SevenNet-0 (machine-learned potential) gives the (10-10) surface of CaMg2 (space group P63/mmc) (16.2 Å film) a surface energy σ of 0.40 J m⁻². DFT-PBEsol gives the (100) surface of RuCoGeSi (space group P21) (9.3 Å film) a surface energy σ of 1.85 J m⁻².